## sinoite (disilicon dinitride oxide), -2% biaxial strain in the (001) plane
DFT (PBEsol) results
static dielectric constant ε_0: 6.2
experimental value: Si2N2O (Cmc21): static permittivity = 6.1 (ceramic, sintered with lithium oxide additive)

## MgZnO2 (space group No. 156), +1% biaxial strain in the (0001) plane
DFT-LDA results
static dielectric constant ε_0: 7.4